Calculated properties

Within r2SCAN, Ba3RhCu (space group P21/m) is found to have an absorption of a small sphere in water (400 to 700 nm) of 23 μm²/μm³ and an absorption of a small sphere in water (700 to 1350 nm) of 7.2 μm²/μm³.